First-principles data

crystal; symmetry; lab value; method; longitudinal elastic wave velocity [km/s]; transverse acoustic velocity [km/s]; Debye temp. [K]
hexagonal Ce3Al; -; -; rVV10; 3.26; 1.76; 193
La-In compound LaIn3; #221; Debye temperature = 170 K (AuCu3 type, calorimetric, fit to heat capacity over 7-300 K); LAK; 3.50; 1.97; 212